First-principles data

Crystal; Space group; Case; Method; Remark; Harmonic mean of the directional hole effective masses [m_e]
In3Ga3Se4Te2; -; sheet; r²SCAN+rVV10; -; 0.286
InP3O9; Cc; -; DFT-LDA; doubtful; 2.729